{"formula": "RbAuS", "case": "(100)-oriented film, around 10 angstroms thick, outermost gold swapped out for thallium", "xc": "DFT-PBEsol", "remark": "doubtful: the gap is so narrow that the bands may be crossed or inverted", "computed E_g [eV]": 0.1}